Simulation summary

Task: estimate the r2SCAN result for trigonal GdSiBO5 in P31.
Answer: magnetic moment per atom 0.88 μ_B/atom

Task: estimate the r²SCAN+rVV10 result for tetragonal In2BiS4 in P4/nnc.
Answer: rigidity modulus 15.1 GPa, modulus of elasticity 37.1 GPa, Poisson's ratio σ 0.23, mass per unit volume 4.98 g/cc, bulk modulus of elasticity 21.6 GPa and universal anisotropic index 1.8

Q: What does r2SCAN give for rhombohedral PaCd2TlO6 in R3?
A: The Pa 6d orbital occupancy per atom is 1.7, the centre of gravity of the occupied Pa 6d states with respect to the top of the valence band is -3.16 eV, the Pa 5f orbital occupancy per atom is 1.5, the centre of gravity of the occupied Pa 5f states with respect to the top of the valence band is -1.67 eV, the O 2p orbital occupancy per atom is 4.9 and the centre of gravity of the occupied O 2p states with respect to the top of the valence band is -1.93 eV.

Task: estimate the r²SCAN+rVV10 result for hexagonal PdAcSb in P63/mmc.
Answer: mean atoms-in-molecules (AIM) basin volume for Ac 25.7 Å^3, mean atoms-in-molecules (AIM) basin volume for Pd 24.5 Å^3 and mean atoms-in-molecules (AIM) basin volume for Sb 31.1 Å^3

Task: estimate the r2SCAN result for tetragonal AlAu4Cu3 in I4/mmm.
Answer: mean atomic volume 14.8 Å^3/atom

Q: What does r2SCAN give for hexagonal CuPdSr2P2 in P-6m2?
A: The Sr-4d N(EF) per eV per Sr atom is 0.088, the Pd-4d N(EF) per eV per Pd atom is 0.21, the Cu-3d N(EF) per eV per Cu atom is 0.13 and the P-3p N(EF) per eV per P atom is 0.27.

Task: estimate the r²SCAN+rVV10 result for Nb2SeS3 in P3m1.
Answer: Se-site Vzz -7.57 ×10²¹ V/m² and η of the EFG at Se 0.00

Q: What does r²SCAN+rVV10 give for tetragonal Tl5Se2Cl in P4/ncc?
A: The Bader partial charge averaged over Tl sites is 0.50 e, the Bader partial charge averaged over Se sites is -0.89 e and the Bader partial charge averaged over Cl sites is -0.73 e.

Q: What does r²SCAN+U give for CaCu3Mn2Ru2O12 in C2/m?
A: The Mn quadrupolar coupling magnitude is 21.7 MHz, the frequency of the uppermost Mn NQR line is 6.07 MHz, the Ru-site Vzz is -4.08 ×10²¹ V/m², the η of the EFG at Ru is 0.76, the Ru quadrupolar coupling magnitude is 45.4 MHz and the frequency of the uppermost Ru NQR line is 12.5 MHz.

Q: What does r²SCAN+U give for rhombohedral HfMn3Ba4O12 in R-3m?
A: The mean atoms-in-molecules (AIM) basin volume for Ba is 21.8 Å^3, the mean atoms-in-molecules (AIM) basin volume for Mn is 6.6 Å^3, the mean atoms-in-molecules (AIM) basin volume for Hf is 9.7 Å^3 and the mean atoms-in-molecules (AIM) basin volume for O is 12.5 Å^3.

Task: estimate the r²SCAN+rVV10 result for monoclinic AuBrF6 in P21.
Answer: Au 5d orbital occupancy per atom 8.6, centre of gravity of the occupied Au 5d states with respect to the top of the valence band -2.81 eV, Br 4p orbital occupancy per atom 3.3, centre of gravity of the occupied Br 4p states with respect to the top of the valence band -4.22 eV, F 2p orbital occupancy per atom 5.4 and centre of gravity of the occupied F 2p states with respect to the top of the valence band -3.47 eV

Q: What does r²SCAN+U+rVV10 give for monoclinic CrKRb2Br6 in P21/c?
A: The magnetic moment per atom is 0.30 μ_B/atom.

Q: What does r2SCAN give for tetragonal Sn4Pd3MgLa2 in P-4m2?
A: The unscreened free-carrier plasma energy ħω_p is 4.34 eV, the minimum Drude plasma frequency over polarization directions is 3.26 eV, the lowest plasmon frequency is 12.66 eV, the localized surface plasmon resonance quality factor −ε1/ε2 at 633 nm is 0.09, the solar-weighted absorptance of an optically thick sample is 45 % and the luminous transmittance of a 10 nm thick film is 33 %.

Task: estimate the r²SCAN+rVV10 result for triclinic C9H6Br2Cl2N4O2 in P-1.
Answer: mean atoms-in-molecules (AIM) basin volume for C 7.8 Å^3, mean atoms-in-molecules (AIM) basin volume for H 3.5 Å^3, mean atoms-in-molecules (AIM) basin volume for O 19.0 Å^3, mean atoms-in-molecules (AIM) basin volume for N 14.9 Å^3, mean atoms-in-molecules (AIM) basin volume for Br 33.4 Å^3 and mean atoms-in-molecules (AIM) basin volume for Cl 26.9 Å^3

Task: estimate the r²SCAN+U result for monoclinic vanadium dioxide (VO2) in P21/c.
Answer: single-crystal elastic constant C46 1.1 GPa

Task: estimate the r2SCAN result for hexagonal Mo3Hf3AsP2 in P-62m.
Answer: wavelength of the reflectance dip 450 nm and reflectivity at the dip 48 %

Q: What does r2SCAN give for monoclinic AlGaNi2La2 in Pm?
A: The mean atoms-in-molecules (AIM) basin volume for La is 21.9 Å^3, the mean atoms-in-molecules (AIM) basin volume for Ni is 20.1 Å^3, the mean atoms-in-molecules (AIM) basin volume for Ga is 20.2 Å^3 and the mean atoms-in-molecules (AIM) basin volume for Al is 15.0 Å^3.

Task: estimate the r2SCAN result for Ca2Cu4GeAs3 in P-4m2.
Answer: dNN(Cu–As) 2.37 Å, dNN(Cu–Ge) 2.49 Å and dNN(Ca–As) 3.10 Å

Task: estimate the r²SCAN+rVV10 result for rhombohedral HgK2GeBr6 in R3.
Answer: mean atoms-in-molecules (AIM) basin volume for K 23.7 Å^3, mean atoms-in-molecules (AIM) basin volume for Hg 21.1 Å^3, mean atoms-in-molecules (AIM) basin volume for Ge 16.9 Å^3 and mean atoms-in-molecules (AIM) basin volume for Br 38.7 Å^3

Q: What does r2SCAN give for orthorhombic Pd2Se3 in Pbcn?
A: The heat of formation is -0.29 eV/atom.

Q: What does r²SCAN+rVV10 give for monoclinic C8H5F3O2 in P21/c?
A: The F 2p orbital occupancy per atom is 5.3 and the centre of gravity of the occupied F 2p states with respect to the top of the valence band is -5.34 eV.

Task: estimate the r²SCAN+U result for monoclinic VTiLi2O4 in P2/m.
Answer: hole mass along the b-axis 2.1 m₀ and [101] hole mass 3.9 m₀

Q: What does r2SCAN give for Pb3ZrTi2O9 in Cm?
A: The electron mass parallel to the b-axis is 0.70 m₀ and the me* at 33° from the ab-plane normal is 0.78 m₀.

Task: estimate the r2SCAN result for antimony-121 Mössbauer spectra of hexagonal In5Sb in P-62m.
Answer: δ(Sb) relative to InSb -3.38 mm/s

Task: estimate the r2SCAN result for tetragonal Ga5CoLu in P4/mmm.
Answer: rigidity modulus 61.1 GPa, modulus of elasticity 153 GPa, Poisson's ratio σ 0.25, mass per unit volume 8.45 g/cc, bulk modulus of elasticity 101 GPa and universal anisotropic index 0.11

Q: What does HSE06 give for monoclinic PaGaSrO5 in C2/c?
A: The calculated Eg^dir is 5.40 eV, the bandgap calculated with spin–orbit coupling (SOC) is 5.10 eV and the calculated lowest direct energy gap with spin–orbit effects is 5.10 eV.

Task: estimate the r2SCAN result for Ba2ReO5 in Pnma.
Answer: antiferromagnetic ordering temperature 38 K, magnetic ordering temperature in the mean-field approximation 226 K, paramagnetic Curie temperature θp -218 K, magnon bandwidth 169 meV, spin-wave velocity vsw (maximum) 72 km s⁻¹ and lowest magnon velocity 12 km s⁻¹

Q: What does r2SCAN give for YRh2B in Cmcm?
A: The free-carrier plasma frequency is 2.91 eV, the Fermi velocity vF (rms) is 4.12 ×10⁵ m/s, the λ × ρ0 is 26.9 ×10⁻¹⁶ Ω m², the smallest intraband plasma frequency is 2.88 eV, the plasma frequency along the direction where it is highest is 2.95 eV and the ρ × λ (best axis) is 25.6 ×10⁻¹⁶ Ω m².

Task: estimate the r2SCAN result for tetragonal Hf4N3 in I4/mmm.
Answer: bulk modulus 237 GPa

Q: What does r2SCAN give for hexagonal GaMgCa in P-62m?
A: The free-carrier plasma frequency is 4.10 eV, the Fermi velocity vF (rms) is 5.15 ×10⁵ m/s, the λ × ρ0 is 16.1 ×10⁻¹⁶ Ω m², the smallest intraband plasma frequency is 3.30 eV, the plasma frequency along the direction where it is highest is 5.36 eV and the ρ × λ (best axis) is 10.6 ×10⁻¹⁶ Ω m².

Task: estimate the r2SCAN result for orthorhombic Ni6MoSc in Pmm2.
Answer: Sc-3d N(EF) per eV per Sc atom 0.27, Mo-4d N(EF) per eV per Mo atom 1.26 and Ni-3d N(EF) per eV per Ni atom 0.60

Q: What does r2SCAN give for monoclinic Ni3TeSe in P21/m?
A: The Bader partial charge averaged over Ni sites is 0.18 e, the Bader partial charge averaged over Te sites is -0.06 e and the Bader partial charge averaged over Se sites is -0.49 e.